DFT results

| Compound | Space group | Functional | Electrons per atom (filled shells, Dy 5d) | Band centre from the valence band top (filled shells, Dy 5d) [eV] | Electrons per atom (filled shells, Bi 6s) | Band centre from the valence band top (filled shells, Bi 6s) [eV] | Electrons per atom (filled shells, Bi 6p) | Band centre from the valence band top (filled shells, Bi 6p) [eV] |
|---|---|---|---|---|---|---|---|---|
| DyBi2O4I | P4/mmm | r²SCAN | 1.1 | -3.36 | 1.7 | -8.68 | 1.5 | -3.76 |